Computed values

Zr4ZnC2Sb [P-6m2] was studied in r²SCAN, where its colour CIELAB (L*) equals 74, its colour CIELAB (a*) equals 7, its colour CIELAB (b*) equals 6 and its colour CIELAB (C*) equals 9.
Within r²SCAN, MgIr2Si [Cmcm] is found to have a shear modulus of 92.4 GPa, a Young's modulus of 240 GPa, a Poisson ratio of 0.30, a density of 12.7 g/cm³, a hydrostatic bulk modulus of 193 GPa and a universal anisotropy index of 0.30.